Computed values

Fe2Ni (Cmcm) by r2SCAN meta-GGA -> formation energy from the elements -0.04 eV atom⁻¹
Cs2MnF6 (Fm-3m) by r2SCAN+U -> formation energy from the elements -2.95 eV atom⁻¹
LaBiOS2 (P21/m) by r2SCAN+rVV10 -> formation energy from the elements -1.98 eV atom⁻¹
Rb2Pb2O3 (I213) by r2SCAN meta-GGA -> formation energy from the elements -1.40 eV atom⁻¹
Sm2O3 (Immm) by r2SCAN+rVV10 -> formation energy from the elements -3.66 eV atom⁻¹ [observed: Sm2O3 (phase not stated): formation enthalpy -1823 kJ/mol (298 K)]
Nb7SbSi8O32 (I-42m) by r2SCAN meta-GGA -> formation energy from the elements -2.73 eV atom⁻¹
GaSb-I by r2SCAN meta-GGA -> formation energy from the elements -0.23 eV atom⁻¹ [observed: formation enthalpy -41.84 kJ/mol, or -0.2168 eV/atom (298 K)]
ThNi2P2 (P4/nmm) by r2SCAN meta-GGA -> formation energy from the elements -1.07 eV atom⁻¹
BaSrLaBiO6 (P-1) by HSE06 hybrid DFT -> formation energy from the elements -2.39 eV atom⁻¹
Sc8OsAu2 (C2/m) by r2SCANh -> formation energy from the elements -0.56 eV atom⁻¹
BaHgGeTe4 (Ama2) by r2SCAN+rVV10 -> formation energy from the elements -0.69 eV atom⁻¹
Ca2TaMoO6 (P21/c) by r2SCAN+U+rVV10 -> formation energy from the elements -3.10 eV atom⁻¹
PbCN2 (Pnma) by r2SCAN+rVV10 -> formation energy from the elements 0.03 eV atom⁻¹
TlO(CH4N2)(CH4PO3N2)(CH5PO3N2)2(OH)2 (P1) by r2SCAN+rVV10 -> formation energy from the elements -0.76 eV atom⁻¹
CaNi2P2 (I4/mmm) by r2SCAN meta-GGA -> formation energy from the elements -0.93 eV atom⁻¹
Ga3V(NO2)4(NO3)16 (C2) by r2SCAN+rVV10 -> formation energy from the elements -0.48 eV atom⁻¹
Sr2Mg16In (R3m) by r2SCAN meta-GGA -> formation energy from the elements -0.08 eV atom⁻¹
Ga2AlAsTe3 (Cm) by r2SCAN+rVV10 -> formation energy from the elements -0.43 eV atom⁻¹
Sr6ScGa(BO3)6 (R-3) by r2SCAN meta-GGA -> formation energy from the elements -3.04 eV atom⁻¹
Y2RhSi2 (C2/m) by r2SCAN meta-GGA -> formation energy from the elements -1.03 eV atom⁻¹
La4CoIn (F-43m) by DFT-LDA -> formation energy from the elements -0.27 eV atom⁻¹
YPtGa3 (I4mm) by r2SCAN meta-GGA -> formation energy from the elements -0.83 eV atom⁻¹
Fe5Ga3Ge2 (P21) by r2SCAN meta-GGA -> formation energy from the elements 0.02 eV atom⁻¹
CaHf2N3 (P-3m1) by r2SCAN meta-GGA -> formation energy from the elements -1.86 eV atom⁻¹